formula; symmetry; functional; DOS near E_F (about ±0.2 eV) [states/eV per atom]
TaNb2SiC4; P3m1; WC; 0.491